Calculated properties

r2SCAN+rVV10 with HSE06 band edges gives orthorhombic K2SO4(001)/cubic Si(110) a ΔE_v (K2SO4 relative to Si) of -4.07 eV and a ΔE_c (K2SO4 relative to Si) of 2.40 eV. r2SCAN+rVV10 with HSE06 band edges predicts that trigonal Ti6O(0001) on cubic AlSb(111)B (remark: this method failed a lab check: a barrier's change between two metals on one substrate) has a Φ_Bn of 1.29 eV and a Φ_Bp of 0.263 eV. r2SCAN+rVV10 with HSE06 band edges gives cubic RbF(100)/orthorhombic Sr2Nb2O7(010) a ΔE_v (RbF relative to Sr2Nb2O7) of -1.82 eV and a ΔE_c (RbF relative to Sr2Nb2O7) of 1.87 eV. r2SCAN+rVV10 predicts that PtSTe/MoxW1−xS2 (x = 0.25) bilayer has an E_b of 16.1 meV/Å², an interlayer distance d of 3.66 Å and an interface dipole (ID) of -0.0960 eV. r2SCAN+rVV10 with HSE06 band edges gives hexagonal BN(0001)/monoclinic MnPS3(001), coincidence cell 2 a ΔE_v (BN relative to MnPS3) of 0.533 eV and a ΔE_c (BN relative to MnPS3) of 3.06 eV. r²SCAN gives orthorhombic Cl1 N3 Ta2 [Fmmm, No. 69] (remark: the crystal is unstable) a driving force (−ΔE) for reaction with solid copper of 0.92 eV per Cu atom. r²SCAN gives monoclinic Bi1 La1 O12 Ta2 Y2 [P2/c, No. 13] a calculated E_g of 2.1 eV. r2SCAN+rVV10 gives Fd-3m YIr2(111) on R-3m HgIn(01-12) a work of separation of 2.88 J/m², a shortest interatomic distance across the interface of 2.64 Å and a contact potential difference of -0.503 eV. r2SCAN+rVV10 gives W(110) on TiO2-ended SrTiO3(001) (cubic perovskite structure) (remark: this method failed a lab check: a work of adhesion's change between two substrates) a work of separation of 2.17 J/m², a W_ad (capped at 2γ_metal) of 2.17 J/m² and an equilibrium contact angle of 116 deg. r2SCAN+rVV10 predicts that tetragonal LaOBr(001) on top of tetragonal TmOI(001), coincidence cell 2 has a work of separation of 0.178 J/m², a shortest interatomic distance across the interface of 3.86 Å and a dipole-induced potential shift at the interface of -0.0254 eV. HSE06 + spin-orbit coupling predicts that GaAs1−xSbx (x = 0.9375)/InxAl1−xAs (x = 0.0625) grown on InP(110) has a ΔE_c (In0.0625Al0.9375As relative to GaAs0.0625Sb0.9375) of 0.0847 eV, a ΔE_v (GaAs0.0625Sb0.9375 relative to In0.0625Al0.9375As) of 1.28 eV, a calculated bandgap of GaAs0.0625Sb0.9375 of 0.428 eV and a calculated bandgap of In0.0625Al0.9375As of 1.80 eV. HSE06 with r2SCAN's spin-orbit shift gives ZrS2/WSSe bilayer a calculated bandgap of WSSe of 1.90 eV and a calculated bandgap of ZrS2 of 1.98 eV. r²SCAN predicts that monoclinic B2 V1 W3 [Cm, No. 8] has a cell volume per atom of 12 Å3/atom. r2SCAN+rVV10 gives hexagonal CdS(10-10) on top of cubic MgSe2(100) a work of separation of 0.540 J/m², a shortest interatomic distance across the interface of 2.67 Å and a dipole-induced potential shift at the interface of 0.221 eV. r²SCAN gives beta-NaFeO2-type magnesium silicon nitride an energy released on reaction with solid magnesium of 0.00 eV per Mg atom and a first-step mass gain due to Mg uptake of 0.0 %. r2SCAN+rVV10 predicts that Fm-3m LiF(100) on Fm-3m CeO2(111) has a work of separation of 0.434 J/m², a shortest interatomic distance across the interface of 2.05 Å and a dipole-induced potential shift at the interface of -0.375 eV.